Calculations on TiPt8 (I4/mmm) with r²SCAN yield an elongation of the equilibrium shape of 1.11, a flatness of the equilibrium shape of 1, a share of the equilibrium shape on its main form of face of 51.1 %, a mean surface energy of the equilibrium shape of 1.94 J/m², a formation energy of a 5 nm particle of -0.253 eV per atom and a sphericity of the equilibrium shape of 0.94.